## CeMg2Si2-type As<sub>2</sub>BaPd<sub>2</sub>, element: Ba
PBEsol, harmonic results
single-axis r.m.s. vibration amplitude of barium at 298 K calculated with the PBEsol functional: 0.098 Å